Q: What does vdW-DF2 give for CrMnRh₆ (P4/mmm, tetragonal)?
A: The net magnetization is 0.4 μB per atom.

Q: What does DFT-r2SCAN give for ordered Cd₀.₇₅Hg₀.₂₅S₀.₅Se₀.₅(112̄0) surface (R3m, rhombohedral) (film 8.4 angstroms in thickness)?
A: The electron affinity χ is 4.4 eV.